| Compound | Case | Theory | Remark | E_th (thermochemical, 0 K) [eV] |
|---|---|---|---|---|
| the gas-phase dissociative electron attachment e⁻ + InMe2(dmae) → InMe(dmae) + CH3⁻ | dmae: 2-dimethylaminoethoxo | PBE0-D3(BJ)//ωB97X-D3(BJ) | not checked against measurements | 2.73 |